First-principles data

With r²SCAN+rVV10//rev-vdW-DF2, we obtain for solid Ru(cod)(C6H4F2) (C6H4F2 has SMILES Fc1ccc(F)cc1) (molecular solid, SG P212121, 4 f.u./primitive cell) (remark: the same calculation in rev-vdW-DF2 missed its lab check on differences between like compounds) an electronic energy change on sublimation (no vibrational terms) of 113.9 kJ/mol and a subl. enthalpy (298 K, ΔE_static − 2RT approximation) of 109.0 kJ/mol.
Calculations on solid W(C3H6N2)(CO)5 (C3H6N2 has SMILES [C-]1=[NH+]CCN1) (P-1 phase, molecular solid, 2 formula units in each primitive cell) with r²SCAN-D4//rev-vdW-DF2 (remark: the same calculation in rev-vdW-DF2 missed its lab check on differences between like compounds) yield an electronic energy change on sublimation (no vibrational terms) of 119.6 kJ/mol, a molar enthalpy of sublimation at T = 298 K of 113.5 kJ/mol and a static sublimation energy (D4 dispersion term only) of 55.9 kJ/mol.
Calculations on solid C4H16B2N2 (SMILES C[N+]1(C)[BH2-][N+](C)(C)[BH2-]1) (molecular solid crystallizing in P-1, primitive cell containing 1 formula unit) with PBE0-D4//rev-vdW-DF2 (remark: the same calculation in rev-vdW-DF2 missed its lab check on differences between like compounds) yield an electronic energy change on sublimation (no vibrational terms) of 62.6 kJ/mol, a molar enthalpy of sublimation at T = 298 K of 57.5 kJ/mol and a static sublimation energy (D4 dispersion term only) of 59.2 kJ/mol.
With rev-vdW-DF2, we obtain for solid Pb(C9H10NS2)2 (C9H10NS2 has SMILES CN(Cc1ccccc1)C(=S)[S-]) (molecular crystal, space group P2/c, 2 formula units per primitive cell) (remark: this method missed its lab check on differences between like compounds; this functional's sublimation energies depend on the pseudopotentials) an electronic energy change on sublimation (no vibrational terms) of 208.4 kJ/mol, a subl. enthalpy (298 K, ΔE_static − 2RT approximation) of 203.5 kJ/mol, a negative of the intermolecular contribution to the lattice energy (−U_inter) of 230.6 kJ/mol and a monomer relaxation energy E(optimized) − E(crystal geometry) of -22.1 kJ/mol.
With r²SCAN-D4//rev-vdW-DF2, we obtain for the sublimation Ga2(tBu)4(CH5N2)2(s) → Ga2(tBu)4(CH5N2)2(g) (CH5N2 has SMILES CN[NH-]) (P21/c phase, molecular solid, 4 formula units in each primitive cell) (remark: the same calculation in rev-vdW-DF2 missed its lab check on differences between like compounds) an electronic energy change on sublimation (no vibrational terms) of 129.4 kJ/mol, a subl. enthalpy (298 K, ΔE_static − 2RT approximation) of 124.5 kJ/mol and a static sublimation energy (D4 dispersion term only) of 86.9 kJ/mol.
Calculations on solid Ta(acac)(OEt)4 (P21/c phase, molecular solid, 4 formula units in each primitive cell) with rev-vdW-DF2 (remark: this method missed its lab check on differences between like compounds; this functional's sublimation energies depend on the pseudopotentials) yield an electronic energy change on sublimation (no vibrational terms) of 132.2 kJ/mol, a subl. enthalpy (298 K, ΔE_static − 2RT approximation) of 127.2 kJ/mol, a negative of the intermolecular contribution to the lattice energy (−U_inter) of 140.2 kJ/mol and a monomer relaxation energy E(optimized) − E(crystal geometry) of -8.0 kJ/mol.
Calculations on the sublimation Ga2(dmae)2(Me)4(s) → Ga2(dmae)2(Me)4(g) (molecular crystal, space group Pna21, hypothetical packing copied from the In analogue) with r²SCAN-D4//rev-vdW-DF2 (remark: the same calculation in rev-vdW-DF2 missed its lab check on differences between like compounds) yield an electronic energy change on sublimation (no vibrational terms) of 109.4 kJ/mol, a molar enthalpy of sublimation at T = 298 K of 104.9 kJ/mol and a static sublimation energy (D4 dispersion term only) of 72.2 kJ/mol.
Calculations on solid Bi(Me)3 (P-1 phase, molecular solid, 2 formula units in each primitive cell) with rev-vdW-DF2 (remark: this method missed its lab check on differences between like compounds; this functional's sublimation energies depend on the pseudopotentials) yield an electronic energy change on sublimation (no vibrational terms) of 48.0 kJ/mol, a molar enthalpy of sublimation at T = 298 K of 43.7 kJ/mol, a negative of the intermolecular contribution to the lattice energy (−U_inter) of 50.0 kJ/mol and a monomer relaxation energy E(optimized) − E(crystal geometry) of -2.1 kJ/mol.
With rev-vdW-DF2, we obtain for solid Ir(C5Me5)(cod) (hypothetical molecular crystal isostructural with its cobalt counterpart, space group P21/c, 4 formula units per primitive cell) (remark: this method missed its lab check on differences between like compounds; this functional's sublimation energies depend on the pseudopotentials) an electronic energy change on sublimation (no vibrational terms) of 112.6 kJ/mol, a subl. enthalpy (298 K, ΔE_static − 2RT approximation) of 107.7 kJ/mol, a negative of the intermolecular contribution to the lattice energy (−U_inter) of 115.1 kJ/mol and a monomer relaxation energy E(optimized) − E(crystal geometry) of -2.5 kJ/mol.
With PBE0-D4//rev-vdW-DF2, we obtain for the sublimation 1/2 Zn2(C7H12NS2)4(s) → ZnC14H24N2S4(g) (C7H12NS2 has SMILES CC1CCN(C(=S)[S-])CC1) (molecular solid crystallizing in P-1, primitive cell containing 1 formula unit) (remark: the same calculation in rev-vdW-DF2 missed its lab check on differences between like compounds) an electronic energy change on sublimation (no vibrational terms) of 164.0 kJ/mol and a subl. enthalpy (298 K, ΔE_static − 2RT approximation) of 159.0 kJ/mol.
With r²SCAN-D4//rev-vdW-DF2, we obtain for solid Hf(C14H24N)(C7H7) (C14H24N has SMILES Cc1c(C(C)(C)C)[n-]c(C(C)(C)C)c1C, C7H7 has SMILES C1=CC=C[CH-]C=C1) (molecular crystal, space group P212121, 4 formula units per primitive cell, hypothetical packing copied from the Zr analogue) (remark: the same calculation in rev-vdW-DF2 missed its lab check on differences between like compounds) an electronic energy change on sublimation (no vibrational terms) of 110.2 kJ/mol, a subl. enthalpy (298 K, ΔE_static − 2RT approximation) of 105.2 kJ/mol and a static sublimation energy (D4 dispersion term only) of 75.4 kJ/mol.
Calculations on solid In(C6H13O)3(C7H10N2) (C6H13O has SMILES CCC(C)([O-])CC, C7H10N2 has SMILES CN(C)c1ccncc1) (P21/c phase, molecular solid, 4 formula units in each primitive cell) with r²SCAN+rVV10//rev-vdW-DF2 (remark: the same calculation in rev-vdW-DF2 missed its lab check on differences between like compounds) yield an electronic energy change on sublimation (no vibrational terms) of 208.5 kJ/mol and a subl. enthalpy (298 K, ΔE_static − 2RT approximation) of 203.5 kJ/mol.